{"formula": "NaAg4Ga2", "sg": "P4_2/mnm, no. 136", "case": "(110) slab", "xc": "DFT-r2SCAN", "surface formation energy [J m⁻²]": 0.79}
{"formula": "Sc3CoSi2", "sg": "Pnma, no. 62", "case": "(102) slab", "xc": "DFT-r2SCAN", "surface formation energy [J m⁻²]": 1.46}
{"formula": "TiTa6W5", "sg": "Amm2, no. 38", "case": "(013) slab", "xc": "DFT-r2SCAN", "surface formation energy [J m⁻²]": 2.89}
{"formula": "Ag2CdSiTe4", "sg": "I-42m, no. 121", "case": "(001) slab", "xc": "r2SCAN+rVV10", "remark": "may be polar", "surface formation energy [J m⁻²]": 0.86}
{"formula": "Ca6HfS8", "sg": "Fm-3m, no. 225", "case": "(211) slab", "xc": "DFT-r2SCAN", "surface formation energy [J m⁻²]": 0.97}
{"formula": "ScHfSb", "sg": "I4/mmm, no. 139", "case": "(001) slab", "xc": "DFT-r2SCAN", "surface formation energy [J m⁻²]": 0.86}
{"formula": "Bi2MgMnO6", "sg": "P2_1/c, no. 14", "case": "(10-1) slab", "xc": "DFT-r2SCAN", "surface formation energy [J m⁻²]": 1.06}
{"formula": "CuHg2BS4", "sg": "I-4", "case": "(103) surface", "xc": "r2SCAN+rVV10", "surface formation energy [J m⁻²]": 0.54}
{"formula": "BeSiSb2", "sg": "I-42d, no. 122", "case": "(116) slab", "xc": "DFT-r2SCAN", "surface formation energy [J m⁻²]": 0.81}
{"formula": "Li2Sm2Si3", "sg": "Cmcm", "case": "(011) surface", "xc": "DFT-r2SCAN", "surface formation energy [J m⁻²]": 1.14}
{"formula": "SiTe2", "sg": "I-42d, no. 122", "case": "(110) slab", "xc": "r2SCAN+rVV10", "surface formation energy [J m⁻²]": 0.54}
{"formula": "LaCu2Sb2", "sg": "Cmcm, no. 63", "case": "(151) slab", "xc": "r2SCAN+rVV10", "surface formation energy [J m⁻²]": 1.02}